We ran HSE06 on r²SCAN geometries on an O atom (bonded to 2 In and 2 Zn; 2.84 Å from the defect) at an O vacancy holding one H (charge +1; as H on metal; the missing O was bonded to 4 Zn; nearest metals Zn at 1.7 Å, Zn at 2.0 Å, Zn at 2.4 Å, Zn at 2.6 Å and Zn at 3.4 Å) in amorphous In-Zn-O with In:Zn = 1:3 (remark: such values missed their lab check; a learned potential made the glass; includes a lasting rearrangement of the glass) and found that its quadrupole coupling C_Q of ¹⁷O is -2.96 MHz.